* A15 Ti3Ir: vdW-DF3-opt2 (remark: doubtful: it includes the strain energy of another functional's geometry) formation energy from the elements -0.59 eV per atom
* stannite Cu2CdSiTe4 [No. 121], Bi_Te defect, on 1 of 16 sublattice sites: r²SCAN a 6.139 Å, unit-cell parameter c 11.94 Å, mean distance between the dopant and its 4 nearest neighbours 2.695 Å, per-atom volume change ΔV/V0 0.453 %
* FrKScAgCl6 [F-43m]: PET-MAD-S 1.6 (machine-learned potential) volume 28.2 Å³/atom
* CsIrS2 (11-20) surface [No. 194], slab thickness = 5.6 Å: r²SCAN E_surf 0.71 J m-2
* Cs2PoCl2Br4 [I4/mmm], (101) surface, 18.8 Å film: r²SCAN+SOC (remark: doubtful: it includes the strain energy of another functional's geometry) E_surf 0.07 J m-2
* In5Sb3S3 [No. 25]: r²SCAN median ħω of optical transitions 3.733 eV
* SrLaRu2Ge2 [No. 99], Ru_La^0 defect, 24-atom host supercell: HISS density of states N(E) averaged over approximately EF ± 0.4 eV 0.465 states/eV per atom
* CsMgKTe2 [No. 12]: PET-OMAD-S (machine-learned potential) incompressibility 12 GPa